DFT results

2-atom Nb cluster on CH₃-terminated Si(111), with one CH₃ per top-layer Si atom, unreacted with the surface / PBEsol (remark: the same calculation in r2SCAN+rVV10 missed its lab check; rests on an intact structure that is metastable against reacting with the surface) / ΔE(upright or heaped − flat-lying): -0.04 eV